Calculated properties

formula & system & theory & remark & result \\
\hline
InGaZnO₄ in a low-density amorphous state at 4.75 g/cm³ & In atom (neighbours O at 2.07, 2.16, 2.16, 2.25 and 2.25 Å; nearest metal Ga at 2.97 Å; 2.15 Å from the defect) at an O vacancy (charge +1; the missing O was bonded to 3 In; nearest metals In at 1.8 Å, In at 2.0 Å, In at 2.2 Å, Zn at 3.2 Å and Zn at 3.4 Å) & LAK on r2SCAN geometries & not checked against measurements; a learned potential made the glass; the isotropic part lacks core polarization; this form is never the stable one in HSE06 & isotropic ¹¹⁵In hyperfine coupling 80.0 MHz; principal ¹¹⁵In hyperfine value (smallest in size) 71.0 MHz; principal ¹¹⁵In hyperfine value (middle in size) 73.0 MHz; principal ¹¹⁵In hyperfine value (largest in size) 97.0 MHz \\
silanol-terminated SiO₂(101) in the α-cristobalite structure, αOH = 4.9 OH/nm² (single silanols only) & reaction O-SiMe3* + N2O → O-SiMe2(OMe)* + N2 (oxidant's insertion; following O-H* + SiMe3(NMe2) → O-SiMe3* + HNMe2; the grafted Si is bonded to one O of the surface), 1.63 nm² cell & transition-state theory on ωB97M-V//r2SCAN+rVV10 with a CCSD(T) cluster correction & not checked against measurements & log10 of the rate constant of crossing the barrier in s⁻¹ (from the adsorbed state, 300 °C) -12.1; log10 of the rate constant of crossing the barrier in s⁻¹ (from the adsorbed state, 400 °C) -8.5 \\